{"compound": "hydroxylated β-Ga2O3(010) surface with 5.8 terminal and 5.8 bridging OH groups per nm²", "system": "Ga atom (in C2H6GaO3; bonded to O and C, and to 2 O of the surface) of the adsorbed product of the step O-GaMe2* + O3 → O-GaMe(OOOMe)* (earlier: GaMe3 binds at O-H and loses Me as CH4), at a coverage of 0.73/nm²", "method": "r2SCAN ΔSCF on r2SCAN+rVV10 geometries", "remark": "not checked against measurements; the product may have lower forms", "Ga 2p3/2 binding energy minus that of Ga bonded to 3 C in gaseous trimethylgallium [eV]": -0.19, "ΔE_IS(Ga 2p3/2) relative to Ga bonded to 3 C in gaseous GaMe3 [eV]": 0.62, "final-state effect on the Ga 2p3/2 core-level binding-energy shift relative to Ga bonded to 3 C in gas-phase Ga(CH3)3 [eV]": -0.81}
{"compound": "pristine GaN (10-10) facet", "system": "surface Ga atom (bonded to 3 N, and to Cl of the adsorbate; level with the adsorbate-free surface's top heavy atom; one of 2 alike) beside intact adsorbed AlCl3, at a coverage of 1.01/nm²", "method": "HSE06 ΔSCF on r2SCAN+rVV10 geometries", "remark": "its lab check passed, but had no case like this; at best metastable, as a reacted form is lower", "Ga 2p3/2 relative binding energy (substrate line set to zero) [eV]": 0.34}